## amorphous 1:1:4 indium-gallium-zinc oxide, Zn atom (bonded to 5 O; 3.93 Å from the defect) at interstitial H (charge +1; as a hydroxyl; nearest metals Zn at 2.3 Å, Zn at 2.4 Å, Zn at 2.4 Å, In at 2.5 Å and Zn at 2.6 Å)
LAK on r²SCAN geometries results
remark: such values missed their lab check; a learned potential made the glass; includes a lasting rearrangement of the glass
nuclear quadrupole coupling constant C_Q of ⁶⁷Zn: 19.6 MHz

## amorphous InGaZnO4 of low density (4.75 g/cm³), Zn atom (with a share of the trapped electrons; neighbours O at 1.83 and 1.87 Å; nearest metal In at 2.59 Å; 2.25 Å from the defect) at an O vacancy (charge 0; the missing O was bonded to 2 In and 1 Zn; nearest metals In at 1.8 Å, Zn at 2.2 Å, In at 2.5 Å, Ga at 3.3 Å and In at 3.6 Å)
r2SCAN results
remark: such values missed their lab check; a learned potential made the glass; includes a lasting rearrangement of the glass; the sign means little, as η is near 1
nuclear quadrupole coupling constant C_Q of ⁶⁷Zn: 43.8 MHz
quadrupolar asymmetry: 0.92